Relaxed structures from a DFT study of Si2H6 adsorbed on Co/Si-terminated CoSi(100) precovered with 3.4 CO per nm²

They can include metastable forms and reference structures, such as a clean host or a free molecule. Learned potentials proposed many of the starting structures, and made any amorphous part.

A slab (C4Co48H6O4Si50), relaxed in rev-vdW-DF2 with the first 48 atoms held:
112
Lattice="12.4992 0 0 -3.1248 9.3744 0 0 0 25" pbc="T T F"
Co 0 2.219 6
Co 6.25 2.219 6
Co 3.125 5.344 6
Co 9.374 5.344 6
Co 0 8.469 6
Co 6.25 8.469 6
Si 0.983 0 6.055
Si 7.232 0 6.055
Si 4.107 3.125 6.055
Si 10.357 3.125 6.055
Si 0.983 6.25 6.055
Si 7.232 6.25 6.055
Si 4.687 0.58 6.874
Si 10.937 0.58 6.874
Co 2.468 1.562 6.929
Co 8.718 1.562 6.929
Si 1.562 3.704 6.874
Si 7.812 3.704 6.874
Co -0.657 4.687 6.929
Co 5.593 4.687 6.929
Si -1.562 6.829 6.874
Si 4.687 6.829 6.874
Co 2.468 7.812 6.929
Co 8.718 7.812 6.929
Co 4.687 2.468 8.21
Co 10.937 2.468 8.21
Co 1.562 5.593 8.21
Co 7.812 5.593 8.21
Co -1.562 8.718 8.21
Co 4.687 8.718 8.21
Si 0.58 1.562 8.264
Si 6.829 1.562 8.264
Si 3.704 4.687 8.264
Si 9.954 4.687 8.264
Si 0.58 7.812 8.264
Si 6.829 7.812 8.264
Co 5.344 0 9.139
Co 11.594 0 9.139
Si 3.125 0.983 9.084
Si 9.374 0.983 9.084
Co 2.219 3.125 9.139
Co 8.469 3.125 9.139
Si 0 4.107 9.084
Si 6.25 4.107 9.084
Co -0.906 6.25 9.139
Co 5.344 6.25 9.139
Si 3.125 7.232 9.084
Si 9.374 7.232 9.084
Co 0.011 2.222 10.417
Co 6.262 2.221 10.421
Co 3.137 5.345 10.419
Co 9.387 5.343 10.419
Co 0.015 8.469 10.418
Co 6.263 8.472 10.419
Si 0.988 0.004 10.489
Si 7.237 0.007 10.494
Si 4.111 3.13 10.494
Si 10.362 3.13 10.493
Si 0.989 6.254 10.492
Si 7.236 6.254 10.49
Si 4.701 0.565 11.294
Si 10.953 0.562 11.303
Co 2.461 1.561 11.345
Si 1.579 3.685 11.301
Si 7.825 3.692 11.294
Co -0.663 4.694 11.342
Co 5.584 4.692 11.348
Si -1.546 6.816 11.29
Si 4.701 6.816 11.292
Co 2.464 7.816 11.348
Co 8.716 7.812 11.337
Co 8.713 1.569 11.35
Co 4.728 2.433 12.604
Co 10.975 2.44 12.605
Co 1.605 5.561 12.6
Co 7.853 5.564 12.6
Co -1.517 8.683 12.601
Co 4.733 8.686 12.603
Si 0.588 1.48 12.886
Si 6.848 1.488 12.88
Si 3.717 4.604 12.896
Si 9.97 4.614 12.876
Si 0.597 7.739 12.88
Si 6.85 7.745 12.861
Si 3.202 0.875 13.431
Si 9.45 0.883 13.437
Si 0.068 4.008 13.425
Si 6.321 4.002 13.428
Si 3.201 7.122 13.429
Si 9.454 7.123 13.418
Co 2.216 2.976 13.564
Co 8.479 2.994 13.57
Co -0.888 6.113 13.567
Co 5.363 6.113 13.566
Co 2.24 9.232 13.57
Co 8.485 9.232 13.569
H 2.661 3.52 14.919
H 8.045 8.755 14.939
C 5.472 0.014 15.315
C 8.605 3.146 15.315
C -0.758 6.249 15.313
C 5.493 6.273 15.308
Si -0.102 0.535 15.669
Si 1.501 2.36 15.687
H 0.758 3.466 16.389
H -2.502 8.81 16.388
O 5.554 0.138 16.46
O 8.696 3.271 16.459
O -0.653 6.353 16.458
O 5.59 6.401 16.452
H 11.327 1.024 16.605
H 2.554 1.889 16.65

A slab (C4Co48H6O4Si50), relaxed in rev-vdW-DF2 with the first 48 atoms held:
112
Lattice="12.4992 0 0 -3.1248 9.3744 0 0 0 25" pbc="T T F"
Co 0 2.219 6
Co 6.25 2.219 6
Co 3.125 5.344 6
Co 9.374 5.344 6
Co 0 8.469 6
Co 6.25 8.469 6
Si 0.983 0 6.055
Si 7.232 0 6.055
Si 4.107 3.125 6.055
Si 10.357 3.125 6.055
Si 0.983 6.25 6.055
Si 7.232 6.25 6.055
Si 4.687 0.58 6.874
Si 10.937 0.58 6.874
Co 2.468 1.562 6.929
Co 8.718 1.562 6.929
Si 1.562 3.704 6.874
Si 7.812 3.704 6.874
Co -0.657 4.687 6.929
Co 5.593 4.687 6.929
Si -1.562 6.829 6.874
Si 4.687 6.829 6.874
Co 2.468 7.812 6.929
Co 8.718 7.812 6.929
Co 4.687 2.468 8.21
Co 10.937 2.468 8.21
Co 1.562 5.593 8.21
Co 7.812 5.593 8.21
Co -1.562 8.718 8.21
Co 4.687 8.718 8.21
Si 0.58 1.562 8.264
Si 6.829 1.562 8.264
Si 3.704 4.687 8.264
Si 9.954 4.687 8.264
Si 0.58 7.812 8.264
Si 6.829 7.812 8.264
Co 5.344 0 9.139
Co 11.594 0 9.139
Si 3.125 0.983 9.084
Si 9.374 0.983 9.084
Co 2.219 3.125 9.139
Co 8.469 3.125 9.139
Si 0 4.107 9.084
Si 6.25 4.107 9.084
Co -0.906 6.25 9.139
Co 5.344 6.25 9.139
Si 3.125 7.232 9.084
Si 9.374 7.232 9.084
Co 0.011 2.222 10.417
Co 6.261 2.221 10.421
Co 3.137 5.345 10.419
Co 9.387 5.343 10.419
Co 0.015 8.469 10.418
Co 6.263 8.472 10.419
Si 0.988 0.004 10.489
Si 7.237 0.007 10.494
Si 4.111 3.13 10.494
Si 10.362 3.13 10.493
Si 0.989 6.254 10.492
Si 7.236 6.254 10.49
Si 4.701 0.565 11.294
Si 10.953 0.562 11.303
Co 2.461 1.561 11.345
Si 1.579 3.685 11.301
Si 7.825 3.692 11.293
Co -0.663 4.694 11.342
Co 5.583 4.692 11.348
Si -1.546 6.816 11.29
Si 4.7 6.816 11.292
Co 2.464 7.816 11.348
Co 8.715 7.812 11.337
Co 8.713 1.569 11.351
Co 4.727 2.433 12.604
Co 10.975 2.44 12.605
Co 1.605 5.561 12.601
Co 7.853 5.564 12.6
Co -1.518 8.683 12.6
Co 4.734 8.687 12.603
Si 0.588 1.481 12.884
Si 6.848 1.488 12.879
Si 3.717 4.604 12.896
Si 9.97 4.615 12.876
Si 0.597 7.739 12.881
Si 6.85 7.745 12.861
Si 3.201 0.875 13.431
Si 9.45 0.884 13.438
Si 0.067 4.009 13.425
Si 6.321 4.002 13.428
Si 3.2 7.123 13.429
Si 9.453 7.123 13.418
Co 2.216 2.976 13.564
Co 8.479 2.995 13.57
Co -0.89 6.113 13.566
Co 5.363 6.113 13.566
Co 2.24 9.233 13.57
Co 8.486 9.232 13.569
H 2.659 3.521 14.919
H 8.044 8.76 14.941
C 5.472 0.022 15.315
C 8.602 3.149 15.315
C -0.766 6.246 15.314
C 5.492 6.272 15.308
Si -0.087 0.522 15.668
Si 1.488 2.37 15.684
H 0.719 3.474 16.362
H -2.463 8.795 16.36
O 5.554 0.152 16.459
O 8.691 3.277 16.459
O -0.668 6.346 16.459
O 5.59 6.402 16.452
H 11.353 0.985 16.63
H 2.532 1.925 16.67

A slab (C4Co48H6O4Si50), relaxed in rev-vdW-DF2 with the first 48 atoms held:
112
Lattice="12.4992 0 0 -3.1248 9.3744 0 0 0 25" pbc="T T F"
Co 0 2.219 6
Co 6.25 2.219 6
Co 3.125 5.344 6
Co 9.374 5.344 6
Co 0 8.469 6
Co 6.25 8.469 6
Si 0.983 0 6.055
Si 7.232 0 6.055
Si 4.107 3.125 6.055
Si 10.357 3.125 6.055
Si 0.983 6.25 6.055
Si 7.232 6.25 6.055
Si 4.687 0.58 6.874
Si 10.937 0.58 6.874
Co 2.468 1.562 6.929
Co 8.718 1.562 6.929
Si 1.562 3.704 6.874
Si 7.812 3.704 6.874
Co -0.657 4.687 6.929
Co 5.593 4.687 6.929
Si -1.562 6.829 6.874
Si 4.687 6.829 6.874
Co 2.468 7.812 6.929
Co 8.718 7.812 6.929
Co 4.687 2.468 8.21
Co 10.937 2.468 8.21
Co 1.562 5.593 8.21
Co 7.812 5.593 8.21
Co -1.562 8.718 8.21
Co 4.687 8.718 8.21
Si 0.58 1.562 8.264
Si 6.829 1.562 8.264
Si 3.704 4.687 8.264
Si 9.954 4.687 8.264
Si 0.58 7.812 8.264
Si 6.829 7.812 8.264
Co 5.344 0 9.139
Co 11.594 0 9.139
Si 3.125 0.983 9.084
Si 9.374 0.983 9.084
Co 2.219 3.125 9.139
Co 8.469 3.125 9.139
Si 0 4.107 9.084
Si 6.25 4.107 9.084
Co -0.906 6.25 9.139
Co 5.344 6.25 9.139
Si 3.125 7.232 9.084
Si 9.374 7.232 9.084
Co 0.009 2.22 10.421
Co 6.264 2.219 10.424
Co 9.388 5.34 10.418
Co 3.135 5.35 10.421
Co 0.015 8.47 10.421
Co 6.261 8.473 10.421
Si 0.987 0.007 10.485
Si 7.241 0.009 10.501
Si 4.111 3.134 10.488
Si 10.358 3.123 10.498
Si 0.989 6.258 10.491
Si 7.236 6.252 10.485
Si 4.7 0.567 11.292
Si 10.95 0.561 11.3
Co 2.457 1.573 11.338
Si 1.572 3.696 11.291
Si 7.824 3.686 11.296
Co -0.664 4.691 11.347
Co 5.58 4.701 11.337
Si -1.545 6.814 11.286
Si 4.702 6.829 11.295
Co 2.47 7.821 11.348
Co 8.715 7.807 11.333
Co 8.717 1.556 11.377
Co 4.714 2.437 12.597
Co 10.969 2.429 12.614
Co 1.597 5.564 12.603
Co 7.85 5.564 12.591
Co -1.522 8.687 12.592
Co 4.74 8.701 12.628
Si 0.595 1.491 12.865
Si 6.826 1.498 12.873
Si 3.716 4.618 12.865
Si 9.97 4.609 12.877
Si 0.592 7.735 12.866
Si 6.848 7.737 12.868
Si 3.183 0.883 13.418
Si 0.064 3.995 13.432
Si 6.298 4.012 13.419
Si 3.2 7.129 13.428
Si 9.453 7.105 13.406
Si 9.461 0.887 13.517
Co 8.511 9.21 13.542
Co 2.231 2.995 13.566
Co 8.429 3.047 13.552
Co -0.895 6.11 13.569
Co 5.351 6.117 13.572
Co 2.211 9.226 13.579
H 9.141 9.008 14.926
H 8.395 3.655 14.956
C 2.373 3.176 15.305
C -0.82 6.218 15.316
C 5.47 6.217 15.318
C 2.15 9.232 15.331
Si 10.807 0.411 15.566
Si 8.706 2.028 15.574
H 7.512 1.355 16.16
H 11.567 1.473 16.291
O 2.486 3.324 16.446
O -0.785 6.297 16.469
O 5.553 6.287 16.469
H 7.203 8.732 16.511
O 2.056 9.213 16.483
H 9.467 2.679 16.685

A slab (C4Co48H6O4Si50), relaxed in rev-vdW-DF2 with the first 48 atoms held:
112
Lattice="12.4992 0 0 -3.1248 9.3744 0 0 0 25" pbc="T T F"
Co 0 2.219 6
Co 6.25 2.219 6
Co 3.125 5.344 6
Co 9.374 5.344 6
Co 0 8.469 6
Co 6.25 8.469 6
Si 0.983 0 6.055
Si 7.232 0 6.055
Si 4.107 3.125 6.055
Si 10.357 3.125 6.055
Si 0.983 6.25 6.055
Si 7.232 6.25 6.055
Si 4.687 0.58 6.874
Si 10.937 0.58 6.874
Co 2.468 1.562 6.929
Co 8.718 1.562 6.929
Si 1.562 3.704 6.874
Si 7.812 3.704 6.874
Co -0.657 4.687 6.929
Co 5.593 4.687 6.929
Si -1.562 6.829 6.874
Si 4.687 6.829 6.874
Co 2.468 7.812 6.929
Co 8.718 7.812 6.929
Co 4.687 2.468 8.21
Co 10.937 2.468 8.21
Co 1.562 5.593 8.21
Co 7.812 5.593 8.21
Co -1.562 8.718 8.21
Co 4.687 8.718 8.21
Si 0.58 1.562 8.264
Si 6.829 1.562 8.264
Si 3.704 4.687 8.264
Si 9.954 4.687 8.264
Si 0.58 7.812 8.264
Si 6.829 7.812 8.264
Co 5.344 0 9.139
Co 11.594 0 9.139
Si 3.125 0.983 9.084
Si 9.374 0.983 9.084
Co 2.219 3.125 9.139
Co 8.469 3.125 9.139
Si 0 4.107 9.084
Si 6.25 4.107 9.084
Co -0.906 6.25 9.139
Co 5.344 6.25 9.139
Si 3.125 7.232 9.084
Si 9.374 7.232 9.084
Co 0.009 2.22 10.421
Co 6.264 2.219 10.425
Co 3.135 5.35 10.421
Co 9.388 5.34 10.417
Co 0.016 8.47 10.421
Co 6.261 8.473 10.421
Si 0.987 0.007 10.485
Si 7.241 0.008 10.502
Si 4.111 3.134 10.488
Si 10.358 3.123 10.498
Si 0.989 6.257 10.491
Si 7.236 6.252 10.486
Si 4.701 0.568 11.292
Si 10.949 0.561 11.301
Co 2.457 1.572 11.338
Si 1.571 3.695 11.292
Si 7.825 3.686 11.295
Co -0.664 4.692 11.347
Co 5.58 4.701 11.337
Si -1.545 6.815 11.285
Si 4.702 6.828 11.296
Co 2.471 7.822 11.348
Co 8.715 7.806 11.333
Co 8.717 1.556 11.377
Co 4.713 2.437 12.597
Co 10.969 2.43 12.614
Co 1.598 5.563 12.604
Co 7.85 5.563 12.591
Co -1.522 8.688 12.591
Co 4.741 8.7 12.629
Si 0.594 1.491 12.864
Si 6.827 1.498 12.873
Si 3.714 4.616 12.869
Si 9.971 4.61 12.878
Si 0.593 7.737 12.863
Si 6.847 7.735 12.87
Si 3.184 0.881 13.418
Si 0.061 3.997 13.433
Si 6.298 4.01 13.417
Si 3.2 7.129 13.429
Si 9.454 7.104 13.406
Si 9.462 0.888 13.518
Co 8.511 9.208 13.542
Co 2.227 2.991 13.568
Co 8.431 3.047 13.551
Co -0.892 6.115 13.567
Co 5.35 6.114 13.573
Co 2.213 9.228 13.579
H 9.144 9.008 14.924
H 8.383 3.66 14.952
C 2.335 3.136 15.312
C 5.453 6.185 15.321
C -0.794 6.259 15.311
C 2.17 9.252 15.331
Si 10.796 0.38 15.569
Si 8.728 2.041 15.576
H 7.54 1.386 16.192
H 11.56 1.409 16.336
O 2.414 3.252 16.46
O 5.52 6.227 16.475
O -0.734 6.373 16.46
H 7.168 8.681 16.479
O 2.094 9.251 16.485
H 9.514 2.706 16.661

A slab (C4Co48H6O4Si50), relaxed in rev-vdW-DF2 with the first 48 atoms held:
112
Lattice="12.4992 0 0 -3.1248 9.3744 0 0 0 25" pbc="T T F"
Co 0 2.219 6
Co 6.25 2.219 6
Co 3.125 5.344 6
Co 9.374 5.344 6
Co 0 8.469 6
Co 6.25 8.469 6
Si 0.983 0 6.055
Si 7.232 0 6.055
Si 4.107 3.125 6.055
Si 10.357 3.125 6.055
Si 0.983 6.25 6.055
Si 7.232 6.25 6.055
Si 4.687 0.58 6.874
Si 10.937 0.58 6.874
Co 2.468 1.562 6.929
Co 8.718 1.562 6.929
Si 1.562 3.704 6.874
Si 7.812 3.704 6.874
Co -0.657 4.687 6.929
Co 5.593 4.687 6.929
Si -1.562 6.829 6.874
Si 4.687 6.829 6.874
Co 2.468 7.812 6.929
Co 8.718 7.812 6.929
Co 4.687 2.468 8.21
Co 10.937 2.468 8.21
Co 1.562 5.593 8.21
Co 7.812 5.593 8.21
Co -1.562 8.718 8.21
Co 4.687 8.718 8.21
Si 0.58 1.562 8.264
Si 6.829 1.562 8.264
Si 3.704 4.687 8.264
Si 9.954 4.687 8.264
Si 0.58 7.812 8.264
Si 6.829 7.812 8.264
Co 5.344 0 9.139
Co 11.594 0 9.139
Si 3.125 0.983 9.084
Si 9.374 0.983 9.084
Co 2.219 3.125 9.139
Co 8.469 3.125 9.139
Si 0 4.107 9.084
Si 6.25 4.107 9.084
Co -0.906 6.25 9.139
Co 5.344 6.25 9.139
Si 3.125 7.232 9.084
Si 9.374 7.232 9.084
Co 0.011 2.221 10.417
Co 6.262 2.221 10.421
Co 3.137 5.344 10.419
Co 9.387 5.343 10.419
Co 0.015 8.469 10.418
Co 6.263 8.472 10.419
Si 0.988 0.004 10.489
Si 7.237 0.007 10.494
Si 4.111 3.13 10.494
Si 10.362 3.13 10.493
Si 0.989 6.254 10.492
Si 7.236 6.254 10.49
Si 4.701 0.565 11.294
Si 10.953 0.562 11.303
Co 2.462 1.561 11.346
Si 1.579 3.685 11.301
Si 7.825 3.692 11.293
Co -0.663 4.694 11.341
Co 5.584 4.692 11.348
Si -1.546 6.817 11.289
Si 4.701 6.816 11.292
Co 2.464 7.815 11.348
Co 8.716 7.812 11.337
Co 8.713 1.569 11.351
Co 4.728 2.433 12.605
Co 10.975 2.44 12.605
Co 1.605 5.561 12.6
Co 7.853 5.565 12.6
Co -1.517 8.683 12.6
Co 4.734 8.686 12.604
Si 0.588 1.48 12.884
Si 6.848 1.487 12.881
Si 3.717 4.604 12.896
Si 9.97 4.615 12.874
Si 0.597 7.739 12.88
Si 6.85 7.745 12.861
Si 3.201 0.875 13.432
Si 9.45 0.884 13.438
Si 0.067 4.008 13.424
Si 6.322 4.002 13.428
Si 3.201 7.122 13.429
Si 9.453 7.123 13.418
Co 2.216 2.976 13.564
Co 8.48 2.995 13.57
Co -0.889 6.113 13.566
Co 5.363 6.113 13.566
Co 2.241 9.232 13.57
Co 8.486 9.231 13.569
H 2.657 3.521 14.92
H 8.044 8.763 14.942
C 5.47 0.012 15.316
C 8.614 3.155 15.314
C -0.761 6.242 15.313
C 5.491 6.27 15.309
Si -0.076 0.513 15.667
Si 1.475 2.379 15.683
H 0.686 3.482 16.338
H -2.433 8.787 16.339
O 5.55 0.135 16.461
O 8.713 3.286 16.456
O -0.659 6.338 16.459
O 5.587 6.397 16.453
H 11.372 0.957 16.648
H 2.511 1.957 16.687

A slab (C4Co48H6O4Si50), relaxed in rev-vdW-DF2 with the first 48 atoms held:
112
Lattice="12.4992 0 0 -3.1248 9.3744 0 0 0 25" pbc="T T F"
Co 0 2.219 6
Co 6.25 2.219 6
Co 3.125 5.344 6
Co 9.374 5.344 6
Co 0 8.469 6
Co 6.25 8.469 6
Si 0.983 0 6.055
Si 7.232 0 6.055
Si 4.107 3.125 6.055
Si 10.357 3.125 6.055
Si 0.983 6.25 6.055
Si 7.232 6.25 6.055
Si 4.687 0.58 6.874
Si 10.937 0.58 6.874
Co 2.468 1.562 6.929
Co 8.718 1.562 6.929
Si 1.562 3.704 6.874
Si 7.812 3.704 6.874
Co -0.657 4.687 6.929
Co 5.593 4.687 6.929
Si -1.562 6.829 6.874
Si 4.687 6.829 6.874
Co 2.468 7.812 6.929
Co 8.718 7.812 6.929
Co 4.687 2.468 8.21
Co 10.937 2.468 8.21
Co 1.562 5.593 8.21
Co 7.812 5.593 8.21
Co -1.562 8.718 8.21
Co 4.687 8.718 8.21
Si 0.58 1.562 8.264
Si 6.829 1.562 8.264
Si 3.704 4.687 8.264
Si 9.954 4.687 8.264
Si 0.58 7.812 8.264
Si 6.829 7.812 8.264
Co 5.344 0 9.139
Co 11.594 0 9.139
Si 3.125 0.983 9.084
Si 9.374 0.983 9.084
Co 2.219 3.125 9.139
Co 8.469 3.125 9.139
Si 0 4.107 9.084
Si 6.25 4.107 9.084
Co -0.906 6.25 9.139
Co 5.344 6.25 9.139
Si 3.125 7.232 9.084
Si 9.374 7.232 9.084
Co 0.012 2.231 10.431
Co 6.264 2.228 10.432
Co 3.137 5.346 10.422
Co 9.386 5.348 10.424
Co 0.012 8.459 10.412
Co 6.261 8.46 10.412
Si 0.983 0.001 10.482
Si 7.234 0.001 10.487
Si 4.113 3.128 10.494
Si 10.36 3.134 10.498
Si 0.985 6.253 10.498
Si 7.236 6.254 10.503
Si 4.695 0.569 11.302
Si 10.94 0.569 11.3
Co 2.482 1.53 11.29
Co 8.73 1.526 11.299
Si 1.576 3.69 11.3
Si 7.83 3.686 11.303
Si -1.549 6.819 11.296
Si 4.708 6.817 11.294
Co 2.464 7.821 11.337
Co 8.711 7.822 11.343
Co -0.657 4.694 11.366
Co 5.597 4.687 11.359
Co 4.72 2.449 12.612
Co 10.966 2.454 12.608
Co 1.615 5.594 12.616
Co 7.864 5.591 12.621
Co -1.51 8.703 12.588
Co 4.741 8.694 12.597
Si 0.605 1.524 12.831
Si 6.855 1.503 12.868
Si 3.728 4.623 12.856
Si 9.983 4.631 12.887
Si 0.597 7.768 12.867
Si 6.853 7.762 12.908
Si 3.184 0.923 13.434
Si 9.443 0.915 13.444
Co 2.201 3.045 13.414
Co 8.457 3.037 13.417
Si 3.201 7.151 13.423
Si 9.45 7.16 13.44
Si 0.101 4.019 13.476
Si 6.359 4.002 13.463
Co 8.517 9.27 13.544
Co -0.893 6.146 13.563
Co 5.345 6.118 13.56
Co 2.245 9.246 13.56
C 11.896 0.21 15.244
C 5.47 0.021 15.306
C 5.256 6.029 15.303
C -0.809 6.258 15.313
H 5.868 9.059 16.317
O 12.112 0.469 16.351
H 8.264 6.707 16.433
O 5.542 0.132 16.453
O 5.143 5.941 16.452
O -0.749 6.359 16.462
Si 7.889 7.106 17.832
Si 6.198 8.751 17.751
H 9.773 0.646 18.393
H 4.948 8.285 18.418
H 7.42 5.883 18.546
H 9.115 7.623 18.505

A slab (C4Co48H6O4Si50), relaxed in rev-vdW-DF2 with the first 48 atoms held:
112
Lattice="12.4992 0 0 -3.1248 9.3744 0 0 0 30" pbc="T T F"
Co 0 2.219 6
Co 6.25 2.219 6
Co 3.125 5.344 6
Co 9.374 5.344 6
Co 0 8.469 6
Co 6.25 8.469 6
Si 0.983 0 6.055
Si 7.232 0 6.055
Si 4.107 3.125 6.055
Si 10.357 3.125 6.055
Si 0.983 6.25 6.055
Si 7.232 6.25 6.055
Si 4.687 0.58 6.874
Si 10.937 0.58 6.874
Co 2.468 1.562 6.929
Co 8.718 1.562 6.929
Si 1.562 3.704 6.874
Si 7.812 3.704 6.874
Co -0.657 4.687 6.929
Co 5.593 4.687 6.929
Si -1.562 6.829 6.874
Si 4.687 6.829 6.874
Co 2.468 7.812 6.929
Co 8.718 7.812 6.929
Co 4.687 2.468 8.21
Co 10.937 2.468 8.21
Co 1.562 5.593 8.21
Co 7.812 5.593 8.21
Co -1.562 8.718 8.21
Co 4.687 8.718 8.21
Si 0.58 1.562 8.264
Si 6.829 1.562 8.264
Si 3.704 4.687 8.264
Si 9.954 4.687 8.264
Si 0.58 7.812 8.264
Si 6.829 7.812 8.264
Co 5.344 0 9.139
Co 11.594 0 9.139
Si 3.125 0.983 9.084
Si 9.374 0.983 9.084
Co 2.219 3.125 9.139
Co 8.469 3.125 9.139
Si 0 4.107 9.084
Si 6.25 4.107 9.084
Co -0.906 6.25 9.139
Co 5.344 6.25 9.139
Si 3.125 7.232 9.084
Si 9.374 7.232 9.084
Co 0.015 2.221 10.425
Co 6.264 2.221 10.425
Co 3.138 5.335 10.414
Co 9.388 5.335 10.413
Co 0.014 8.479 10.432
Co 6.263 8.48 10.432
Si 0.988 0.005 10.499
Si 7.237 0.006 10.499
Si 4.113 3.125 10.498
Si 10.363 3.126 10.495
Si 0.984 6.253 10.484
Si 7.233 6.253 10.481
Si 4.702 0.561 11.306
Si 10.952 0.562 11.305
Si 1.583 3.694 11.294
Si 7.829 3.695 11.293
Co -0.658 4.695 11.337
Co 5.59 4.695 11.339
Si -1.553 6.819 11.303
Si 4.695 6.82 11.303
Co 2.479 7.779 11.296
Co 8.73 7.78 11.294
Co 2.47 1.565 11.367
Co 8.72 1.568 11.367
Co 4.743 2.467 12.616
Co 10.993 2.469 12.614
Co 1.612 5.579 12.594
Co 7.861 5.581 12.59
Co -1.528 8.697 12.616
Co 4.72 8.701 12.615
Si 0.609 1.5 12.882
Si 6.861 1.504 12.882
Si 3.723 4.642 12.867
Si 9.97 4.644 12.854
Si 0.602 7.756 12.876
Si 6.852 7.762 12.861
Si 0.085 4.022 13.425
Si 6.334 4.026 13.429
Si 3.187 7.171 13.435
Si 9.432 7.175 13.433
Co 2.203 9.293 13.421
Co 8.447 9.293 13.42
Si 3.23 0.89 13.476
Si 9.478 0.896 13.479
Co 2.239 3.016 13.561
Co 8.49 3.021 13.561
Co -0.883 6.113 13.565
Co 5.375 6.122 13.558
C 2.326 3.138 15.31
C 8.594 3.16 15.309
C -0.844 6.199 15.316
C 5.491 6.282 15.302
O 5.577 6.401 16.447
O 2.39 3.252 16.458
O 8.671 3.287 16.454
O -0.834 6.247 16.47
H -0.547 8.791 18.194
H 8.963 6.66 18.573
H 8.453 8.972 19.096
Si 9.244 7.778 19.524
Si -0.971 8.295 19.539
H -0.157 7.092 19.88
H -0.69 9.365 20.542
H 8.789 7.371 20.886

A slab (C4Co48H6O4Si50), relaxed in rev-vdW-DF2 with the first 48 atoms held:
112
Lattice="12.4992 0 0 -3.1248 9.3744 0 0 0 30" pbc="T T F"
Co 0 2.219 6
Co 6.25 2.219 6
Co 3.125 5.344 6
Co 9.374 5.344 6
Co 0 8.469 6
Co 6.25 8.469 6
Si 0.983 0 6.055
Si 7.232 0 6.055
Si 4.107 3.125 6.055
Si 10.357 3.125 6.055
Si 0.983 6.25 6.055
Si 7.232 6.25 6.055
Si 4.687 0.58 6.874
Si 10.937 0.58 6.874
Co 2.468 1.562 6.929
Co 8.718 1.562 6.929
Si 1.562 3.704 6.874
Si 7.812 3.704 6.874
Co -0.657 4.687 6.929
Co 5.593 4.687 6.929
Si -1.562 6.829 6.874
Si 4.687 6.829 6.874
Co 2.468 7.812 6.929
Co 8.718 7.812 6.929
Co 4.687 2.468 8.21
Co 10.937 2.468 8.21
Co 1.562 5.593 8.21
Co 7.812 5.593 8.21
Co -1.562 8.718 8.21
Co 4.687 8.718 8.21
Si 0.58 1.562 8.264
Si 6.829 1.562 8.264
Si 3.704 4.687 8.264
Si 9.954 4.687 8.264
Si 0.58 7.812 8.264
Si 6.829 7.812 8.264
Co 5.344 0 9.139
Co 11.594 0 9.139
Si 3.125 0.983 9.084
Si 9.374 0.983 9.084
Co 2.219 3.125 9.139
Co 8.469 3.125 9.139
Si 0 4.107 9.084
Si 6.25 4.107 9.084
Co -0.906 6.25 9.139
Co 5.344 6.25 9.139
Si 3.125 7.232 9.084
Si 9.374 7.232 9.084
Co 0.013 2.229 10.433
Co 6.263 2.228 10.433
Co 3.139 5.346 10.424
Co 9.388 5.346 10.425
Co 0.012 8.461 10.414
Co 6.261 8.46 10.414
Si 0.984 0.005 10.481
Si 7.233 0.004 10.482
Si 4.112 3.13 10.497
Si 10.362 3.131 10.497
Si 0.988 6.25 10.495
Si 7.238 6.25 10.496
Si 4.695 0.568 11.306
Si 10.943 0.568 11.305
Co 2.478 1.532 11.293
Co 8.728 1.531 11.294
Si 1.576 3.686 11.305
Si 7.827 3.686 11.305
Si -1.544 6.819 11.294
Si 4.706 6.818 11.295
Co 2.467 7.821 11.335
Co 8.715 7.821 11.335
Co -0.654 4.693 11.361
Co 5.596 4.691 11.36
Co 4.717 2.447 12.613
Co 10.966 2.448 12.612
Co 1.619 5.592 12.611
Co 7.868 5.592 12.612
Co -1.515 8.707 12.587
Co 4.735 8.705 12.591
Si 0.601 1.515 12.863
Si 6.851 1.512 12.868
Si 3.736 4.628 12.877
Si 9.987 4.63 12.88
Si 0.597 7.772 12.853
Si 6.846 7.769 12.86
Si 3.179 0.923 13.436
Si 9.43 0.921 13.436
Co 2.201 3.049 13.419
Co 8.451 3.047 13.418
Si 3.208 7.147 13.428
Si 9.459 7.148 13.427
Si 0.099 4.022 13.478
Si 6.351 4.018 13.475
Co 5.364 6.144 13.555
Co -0.882 6.152 13.553
Co 2.241 9.24 13.562
Co 8.494 9.243 13.557
C 11.699 0.005 15.305
C 5.47 6.248 15.304
C -0.738 6.309 15.296
C 2.31 9.366 15.312
O -0.626 6.46 16.436
O 5.477 0.07 16.464
O 11.752 0.095 16.455
O 5.553 6.347 16.453
H 2.479 6.421 17.917
H 4.005 7.912 19.065
Si 3.111 6.729 19.238
H 3.947 5.558 19.641
H 0.686 8.374 20.493
Si 1.472 7.157 20.856
H 0.533 6.002 20.965
H 2.104 7.382 22.19
